Simulation summary

tetragonal FeIr₉Ru₂ (#123)
functional: r2SCAN
V/N: 13.9 Å³/atom